First-principles data

Formula  Symmetry  System  Functional  Remark  Result
hydroxylated α-Al2O3(0001) surface with 15.3 bridging OH groups per nm²  -  surface O atom (bonded to H and 2 Al, and to Ta of the adsorbate; donating 2 H bonds to O; level with the adsorbate-free surface's top heavy atom; O-Al 1.88 to 2.02 Å, O-adsorbate Ta 2.30 Å) beside the adsorbed product of the step O-H* + TaCl5 → O-TaCl4* + HCl, surface concentration Γ = 0.73 nm⁻²  r2SCAN ΔSCF on r2SCAN+rVV10 geometries  its lab check passed, but had no case like this; the product may have lower forms  BE(O 1s) relative to E_vac of the surface prior to adsorption (single-line experimental calibration) 535.99 eV; EB(O 1s) − EB(substrate O 1s) 1.75 eV; O 1s initial-state shift vs. the substrate line 1.49 eV; final-state term of ΔEB(O 1s) relative to the substrate peak 0.26 eV
MoI2/Mo(321)  -  -  RPBE//rev-vdW-DF2  the same calculation in rev-vdW-DF2 missed its lab check; some starts fell apart, so it may be short-lived  energy of formation from Mo(s), HI(g) and H2(g) -4.01 eV
originally adsorbate-free Si(100) with buckled dimer rows in p(2×2) order, with 16.9 F nm⁻² added by adsorption  -  removal of one surface atom as SiF3(g), surface unit cell of 1.18 nm²  RPBE//r2SCAN+rVV10  not checked against measurements; a rebuilt layer, which a real surface needn't reach; an upper bound  energy of removal at the most favourable site found, using surface ligands where any are needed 1.34 eV
CH2 adsorbed on Ru(0001)  -  -  rev-vdW-DF2  -  adsorbate net charge from Bader charge analysis -0.45 e; work function change upon adsorption at one adsorbate per 1.02 nm² -0.24 eV; highest harmonic wavenumber of the adsorbate 2951 1/cm
monoclinic HfO2  -  C_O–Sr_Hf center, charge +4, at a 3-fold site of O, C1 symmetry, local vibrational mode: the 3rd highest of 4, mostly of atoms other than the defect's C  r²SCAN  its lab check passed, but had no case like this  harmonic frequency 1089 1/cm
amorphous mixed oxide of indium, gallium and zinc in the atomic proportions 4:1:1  -  In atom (bonded to 6 O; 3.64 Å from the defect) at an O vacancy holding two H (charge +2; as one H on metal and a hydroxyl; the missing O was bonded to 3 In and 1 Zn; nearest metals Zn at 1.9 Å, In at 2.1 Å, In at 2.2 Å, In at 2.4 Å and In at 3.6 Å)  LAK on r2SCAN geometries  such values missed their lab check, which had only other elements; a learned potential made the glass  indium-115 quadrupolar coupling C_Q 98 MHz
anatase (TiO2)_8 containing 2 substitutional Sn at Ti positions  -  one special quasirandom structure, stress-free, space group C2/m  r2SCAN+rVV10  not checked against measurements  average bond length dav of Ti 1.952 Å; smallest nearest-neighbor distance around Ti 1.892 Å; effective coordination number (ECN) of titanium 5.9; greatest distance of any Ti atom from its ideal site 0.07 Å; average bond length dav of Sn 2.039 Å; smallest nearest-neighbor distance around Sn 2.018 Å
gas-phase reaction Ru(allyl)2 → Ru(allyl) + allyl  -  -  a collision-limit estimate on ωB97M(2)//PBE0-D3(BJ)  not checked against measurements; a ground state's spin is unsure  common logarithm of an upper bound on the high-pressure-limit rate constant in s⁻¹ at 200 °C -17.9; common logarithm of an upper bound on the high-pressure-limit rate constant in s⁻¹ at 300 °C -11.3; common logarithm of an upper bound on the high-pressure-limit rate constant in s⁻¹ at 400 °C -6.7
the reaction CCCC* → 2 C2* on Si-terminated CoSi2(111)  -  -  harmonic transition-state theory on RPBE//rev-vdW-DF2  the surface itself rearranges  log10 of the forward rate constant in s⁻¹ at 200 °C 7.6; log10 of the forward rate constant in s⁻¹ at 300 °C 8.7; log10 of the forward rate constant in s⁻¹ at 400 °C 9.4; log10 of the reverse rate constant in s⁻¹ at 300 °C, per site at unit coverages 9.3
non-crystalline InGaZnO4 formed by cooling at 3 kelvin per picosecond  -  O atom (bonded to 2 In and 2 Zn; 3.62 Å from the defect) at an O vacancy holding one H (charge +1; as H on metal; the missing O was bonded to 2 Ga and 1 Zn; nearest metals Ga at 1.8 Å, Ga at 2.0 Å, Zn at 2.7 Å, Zn at 2.9 Å and Zn at 3.2 Å)  r²SCAN  such values missed their lab check; a learned potential made the glass  NQCC C_Q for ¹⁷O -1.43 MHz; asymmetry parameter of the nuclear quadrupole interaction 0.65
gallium-doped 4H-SiC (P6_3mc) containing 1.0×10²¹ cm⁻³ of substitutional Ga_Si (2.08% of that sublattice)  -  periodic array of neutral dopants, site beside 4 C (hexagonal), at the undoped r2SCAN lattice, site symmetry 3m  r²SCAN  not checked against measurements; another form is close in energy, and other methods may prefer it  spin-orbit correction to the Fermi level's depth below the valence band maximum of the undoped host with rigid bands at the same hole density 0.004 eV
Sr2Rh  #225  r2SCAN lattice parameters and atomic positions  r2SCAN + spin-orbit coupling + Boltzmann transport with a constant mean free path  the same calculation in r2SCAN missed its lab check; the lattice has imaginary phonons at 295 K in one or more functionals  ordinary low-field Hall coefficient RH at 295 K (negative for electrons) -1.04 ×10⁻¹⁰ m³/C
amorphous In-Ga-Zn oxide (In:Ga:Zn = 1:2:1)  -  O atom (bonded to 3 In and 1 Zn; 3.88 Å from the defect) at an O vacancy (charge 0; the missing O was bonded to 1 In, 1 Ga and 1 Zn; nearest metals Ga at 1.6 Å, Zn at 1.8 Å, In at 2.0 Å, Zn at 3.4 Å and Ga at 3.5 Å)  LAK on r2SCAN geometries  such values missed their lab check; a learned potential made the glass  NQCC C_Q for ¹⁷O -2.30 MHz
a-Si3N4 with 4.3 NH2/nm² and 4.3 NH/nm²  -  reaction N-H* + TaCl5 → N-TaCl4* + HCl, 1.16 nm² surface unit cell  HSE06-D3(BJ)//r2SCAN+rVV10  r2SCAN+rVV10 missed its lab check on barriers; includes a surface proton's move; its edge-sharing tetrahedra may be unusually reactive; one patch of a glass that a learned potential made; the slab has a lower form  activation energy Ea referenced to the adsorbed state 1.04 eV
NH3(a) + I(a) → NH2(a) + HI(a) on θ-CuAl2(001) (Al-terminated)  -  -  r2SCAN+rVV10//rev-vdW-DF2  not checked against measurements  reaction energy relative to isolated adsorbed species, without coadsorbate interactions 1.09 eV
reaction MgCl(NH2)(g) → MgCl(g) + NH2(g)  -  -  B2GP-PLYP-D3(BJ)//ωB97X-D3(BJ)  not checked against measurements  0 K bond dissociation energy 3.48 eV
free-standing (001) slab of polar orthorhombic (Pca21) Hf0.5Zr0.5O2 with 6 cation layers  -  c is the polar axis, cation planes alternate between Hf and Zr, top and bottom surfaces each have 2 O replaced by 2 × 2 F per cell (26 Å²), face names follow the as-cut polarization  r2SCAN on r2SCAN+rVV10 geometries  not checked against measurements  total energy of the corresponding bulk phase relative to the bulk m-phase (P21/c) 55.3 meV per cation
gaseous GeCl2(OEt)  -  name: dichloro(ethoxo)germanium  r2SCAN-D4//ωB97X-D3(BJ)  not checked against measurements  IE_v 8.91 eV; adiabatic ionization potential 7.99 eV; EA_v 2.26 eV; EA_ad 3.36 eV; VDE (anion) 4.10 eV
dissociative electron attachment to gas-phase ZrF3(OH) yielding F⁻ and ZrF2(OH)  -  -  CCSD(T)//ωB97X-D3(BJ)  not checked against measurements  thermodynamic threshold (T = 0 K) 3.40 eV
a-In-Ga-O (cation ratio In:Ga = 3:1)  -  O atom (bonded to 1 In and 2 Ga; 3.54 Å from the defect) at interstitial H (charge +1; as a hydroxyl; nearest metals In at 2.4 Å, Ga at 2.7 Å, In at 2.7 Å, In at 2.8 Å and In at 2.9 Å)  r²SCAN  such values missed their lab check; a learned potential made the glass  NQCC C_Q for ¹⁷O 6.08 MHz; asymmetry parameter of the nuclear quadrupole interaction 0.17
pristine TiN(100) surface  -  reaction HfCp(NMe2)3 → Hf(C5H5)(NMe2)2* + NMe2* (dissociative adsorption), surface cell area 1.16 nm²  r2SCAN+rVV10  crowded by its periodic images; its electronic state is in doubt  Bader charge on the reacting Ti atom in the transition state 1.90 e; Bader charge on the reacting Hf atom in the transition state 2.23 e; Bader charge on the reacting N atom in the transition state -1.20 e
gas-phase reaction ZnMe(NHiPr) → ZnMe(NH2) + propene  -  -  PBE0-D3(BJ)  not checked against measurements  single-step enthalpy barrier at 298 K 253.7 kJ/mol; one-step activation entropy at 298 K and 1 bar -12 J/(mol K)
interstitial H near the interface of pseudomorphic Al0.25Ga0.75N on GaN(0001)  -  5.0 Å into the Al0.25Ga0.75N from interface 1, the Ga face, (0001), of GaN against Al0.25Ga0.75N, bonded to 1 Ga + 1 N at charge +1, bonded to 1 Al + 2 Ga at charge -1, Fermi level at the VBM of GaN, against H2 molecules  HSE06  one site in one model; not checked against measurements  formation energy (q = +1) -0.69 eV; formation energy (q = 0) 2.99 eV; formation energy (q = -1) 4.97 eV
reaction SiClN(C(CH3)(NCH3))(CH3)* → Me-amd* + SiCl* on Sc/Si-terminated ScSi(010) (axes c < a < b)  -  Me-amd: N,N'-dimethylacetamidinate  optB88-vdW//rev-vdW-DF2  the same calculation in rev-vdW-DF2 missed its lab check; the program warned about an electronic state; the barrier may be far too high, as the path may not begin at the reactant's lowest pose; no saddle was found on the path; further bonds break past the saddle  energy barrier of the proposed pathway from the adsorbed reactant 0.75 eV